Computed values

LiK2AlCl6 (Fm-3m) by SevenNet-0 (machine-learned potential) => G_VRH 13.48 GPa, E_VRH 34.62 GPa, C11 43.19 GPa, C12 18.49 GPa, C44 14.29 GPa, Hill-averaged Poisson ratio 0.284